Task: estimate the r2SCAN+rVV10 result for the band of the Hf-O stretch of OH bonded to Hf (mixed with the bend of OH bonded to Hf; the lower in wavenumber of 2 such; 2 modes per cell) at the reacting site before the step Hf-O-H* + ZrCl4 → Hf-O-ZrCl3* + HCl (earlier: HfCl4 binds at O-H and loses Cl as HCl, then H2O replaces the grafted group's Cl with OH, releasing HCl (three times)) on (101)-oriented alpha-cristobalite SiO2 with 4.9 Q3 Si-OH surface sites per nm² (in-plane cell area of 1.6 nm²) (remark: such values missed their lab check in r2SCAN+rVV10).
Answer: harmonic wavenumber of the band's lowest mode 536 cm-1, harmonic wavenumber of the band's highest mode 551 cm-1, harmonic wavenumber (as seen by a field normal to the surface) 538 cm-1 and harmonic wavenumber (as seen by a field parallel to the surface) 546 cm-1

Q: What does r2SCAN+rVV10 give for the band of the antisymmetric deformation of CH3 bonded to Ir (mixed with the antisymmetric deformation of CH3 bonded to Ga; 2 modes per cell) at the reacting site after the step GaMe3 → GaMe2* + Me* on bare Ir(111) (1.0 nm² cell) (remark: such values missed their lab check in r2SCAN+rVV10; the product may have lower forms)?
A: The harmonic wavenumber of the band's lowest mode is 1427 cm-1 and the harmonic wavenumber of the band's highest mode is 1436 cm-1.

Q: What does r2SCAN+rVV10 give for the band of the bend of SiH bonded to three Si (mixed with the wag of NH2 bonded to Si; 2 modes per cell) at the reacting site after the step N-H* + SiMe3(NMe2) → N-SiMe3* + HNMe2 on 2×1-reconstructed (100) face of silicon with each row consisting of identically oriented NH2–Si–Si–H dimers (in-plane cell area of 1.2 nm²) (remark: the product may have lower forms)?
A: The harmonic wavenumber of the band's lowest mode is 602 cm-1, the harmonic wavenumber of the band's highest mode is 620 cm-1, the harmonic wavenumber (as seen by a field normal to the surface) is 602 cm-1 and the harmonic wavenumber (as seen by a field parallel to the surface) is 615 cm-1.

Q: What does r2SCAN+rVV10 give for the band of the rock of NH2 bonded to Al (mixed with the Al-N stretch of NH2 bonded to Al; the lower in wavenumber of 2 such; 2 modes per cell) at the reacting site before the step N-H* + N-Hf(NH2)3* → (N)2Hf(NH2)2* + NH3 (earlier: HfCl4 binds at N-H and loses Cl as HCl, then NH3 replaces the grafted group's Cl with NH2, releasing HCl (three times)) on saturated AlN(10-10) with one Al–NH2 bond per topmost Al and one N–H bond per topmost N (in-plane cell area of 0.9 nm²)?
A: The harmonic wavenumber of the band's lowest mode is 695 cm-1 and the harmonic wavenumber of the band's highest mode is 717 cm-1.